Na2PH [I4mm, No. 107] was studied in mTASK, where its electron effective mass equals 0.56 mₑ.

Within r2SCAN, Ca2HfZrN4 [P2/m] (remark: doubtful) is found to have an electron effective mass of 0.30 mₑ.

Within PBEsol, ScHfNbO6 [P-31c, No. 163] (remark: doubtful) is found to have an electron effective mass of 1.48 mₑ.

Within r2SCAN, TlYTe2 [R3m, No. 160] is found to have an electron effective mass of 0.48 mₑ.

NaLiTe [P42/mmc, No. 131] was studied in SCAN+rVV10, where its electron effective mass equals 0.30 mₑ.

NaBC [P-6m2] was studied in PBEsol, where its electron effective mass equals 0.32 mₑ.

Within WC, MgCd2ZnS4 [R3m, No. 160] is found to have an electron effective mass of 0.16 mₑ.

Hf2SnPbO8 [C2] was studied in PBEsol, where its electron effective mass equals 0.40 mₑ.

Within PBEsol, Sc2GaN3 [P-3m1, No. 164] is found to have an electron effective mass of 0.38 mₑ.

Within r2SCAN, PbTl2Se2O8 [R-3m] is found to have an electron effective mass of 0.65 mₑ.

BaTl2Se4 [Cccm, No. 66] was studied in r2SCAN, where its electron effective mass equals 0.37 mₑ.

In3Ga2P2As3 [C2] was studied in PBEsol (remark: doubtful: the gap is so narrow that the bands may be inverted), where its electron effective mass equals 0.02 mₑ.

Within AK13, ZrPbO4 [I-4m2, No. 119] is found to have an electron effective mass of 0.76 mₑ.

Within WC, CsZnP [P63/mmc, No. 194] is found to have an electron effective mass of 0.33 mₑ.

Ag2CdSiTe4 [I-42m, No. 121] was studied in PBEsol (remark: doubtful: the gap is so narrow that the bands may be inverted), where its electron effective mass equals 0.04 mₑ.

TlRbBi2S4 [C2, No. 5] was studied in optB86b-vdW, where its electron effective mass equals 0.45 mₑ.

Within LDA, BeMg3S3Se [R3m] (remark: doubtful) is found to have an electron effective mass of 0.42 mₑ.

Within vdW-DF2, Cs2GeCl5Br [I4mm, No. 107] is found to have an electron effective mass of 0.51 mₑ.

CsKH2 [R3m, No. 160] was studied in optB88-vdW, where its electron effective mass equals 0.49 mₑ.

Within PBEsol, RbAgF2 [R-3m, No. 166] is found to have an electron effective mass of 0.95 mₑ.

GaAl2B2As5 [Imm2, No. 44] was studied in PBEsol (remark: doubtful: the gap is so narrow that the bands may be inverted), where its electron effective mass equals 0.36 mₑ.

BaPbTi3O8 [Cm] was studied in LDA+U, where its electron effective mass equals 2.15 mₑ.

Within rVV10, Sn2Bi2STe4 [P-3m1, No. 164] (remark: doubtful: the gap is so narrow that the bands may be inverted) is found to have an electron effective mass of 0.10 mₑ.

Na2CdTe2 [P3m1, No. 156] was studied in PBEsol, where its electron effective mass equals 0.08 mₑ.